Calculated properties

a vdW heterojunction of 1L PtS2 on 1L H-MoTe2 with antiparallel AbA-BaC stacking order (sites lettered from the bottom, anions in capitals, strained to a common lattice) was studied in r2SCAN+rVV10 (remark: not checked against measurements), where its interlayer separation measured between the facing planes of atoms equals 3.262 angstrom, its potential step (top vacuum minus bottom vacuum) equals -262.9 mV, its interlayer shear mode frequency in the rigid-layer approximation equals 16.1 cm⁻¹, its interlayer breathing frequency ωLB in the rigid-layer model equals 27.8 cm⁻¹ and its electron transfer between the layers (positive when the upper layer gains electrons) equals 8.12 ×10¹² cm⁻².
Within scalar-relativistic r2SCAN, an isolated neutral Br–Ru atom pair (lowest electronic state found, relative to the separate atoms) (remark: not checked against measurements) is found to have an E_int at R = 0.7 Å of 731.5 eV, an E_int at R = 0.8 Å of 453.9 eV, an E_int at R = 0.9 Å of 286.1 eV, an E_int at R = 1 Å of 179.5 eV, an E_int at R = 1.1 Å of 111.8 eV and an E_int at R = 1.2 Å of 70.01 eV.